Computed values

YSc3AlN5 (Cm), neutral N interstitial, 30-atom cell / DFT-LDA (remark: doubtful: the moment doesn't fit the electron count, so bands are partly filled on this k-mesh) / net spin magnetisation per cell 0.510 μB / highest spin magnetic moment among all atomic sites 0.129 μB
CdCl2 (R-3m), neutral Cl interstitial, 48-atom cell / DFT-LDA / net spin magnetisation per cell 1 μB / highest spin magnetic moment among all atomic sites 0.497 μB
GeCrTe3, vanadium on the Cr site in a sheet, 25% V doping / DFT (PBE) / net spin magnetisation per cell 11 μB / highest spin magnetic moment among all atomic sites 3.076 μB
TiO2 (Pnma, No. 62), vanadium on the Ti site, 1-in-8 replacement / DFT (PBE) / net spin magnetisation per cell 0.999 μB / highest spin magnetic moment among all atomic sites 0.855 μB
Ti3VO8 (Cmmm), neutral O vacancy (site 2 of 3), 24-atom cell / DFT (r2SCAN) / net spin magnetisation per cell 3.995 μB / highest spin magnetic moment among all atomic sites 1.263 μB
InN, C on the N site, 12.5% C doping / DFT (r2SCAN) (remark: doubtful: the moment doesn't fit the electron count, so bands are partly filled on this k-mesh) / net spin magnetisation per cell 0.638 μB / highest spin magnetic moment among all atomic sites 0.175 μB
Pb4CdSnTe6 (P-3m1, No. 164), In on the Pb site (site 2 of 2), 1-in-12 replacement / DFT (PBE) (remark: doubtful: the moment doesn't fit the electron count, so bands are partly filled on this k-mesh) / net spin magnetisation per cell 0.537 μB / highest spin magnetic moment among all atomic sites 0.082 μB
HfTi3O8 (C222, No. 21), vanadium on the Ti site (site 2 of 2), 1-in-9 replacement / DFT-LDA (remark: doubtful: the k-mesh, or the interpolation on it, may be too coarse) / net spin magnetisation per cell 0.926 μB / highest spin magnetic moment among all atomic sites 0.779 μB